formula  space group  system  functional  result
CdZn₃O₄  Cm, monoclinic  -  PBE  conduction-band effective mass 0.08 mₑ
HfVSe₄  Cmmm, orthorhombic  +3% [100] uniaxial strain  r²SCAN  total magnetic moment per atom 0.2 μ_B/atom